Within r2SCAN+rVV10, tetrakis(dimethylamido)hafnium adsorbed on a full inhibitor layer of (dimethylamino)dimethyl(3,3,3-trifluoropropyl)silane (bound by SiMe2(C2H4CF3)(NMe2) → SiC6H13NF3* + CH3*; 1.3 per nm²), less one molecule per cell, on bare W(110) (1.48 nm² cell) is found to have a nearest-neighbour distance from the molecule's N to surface W of 2.28 Å, a nearest-neighbour distance from the molecule's Hf to surface W of 2.94 Å, a height of the precursor's Hf relative to the undisturbed layer's topmost non-H atom of -2.3 Å and a net QTAIM (Bader) charge of the adsorbed species of -0.36 e. Within r2SCAN+rVV10, tetrakis(ethylmethylamido)hafnium adsorbed on bare W-terminated (0001) surface of WC (0.88 nm² supercell) (remark: a lower, reacted state exists; crowded by its periodic images) is found to have a nearest-neighbour distance from the molecule's N to surface W of 2.37 Å, a Δd_max(Hf–N)/d0 upon adsorption of 6 % and a net QTAIM (Bader) charge of the adsorbed species of -0.44 e.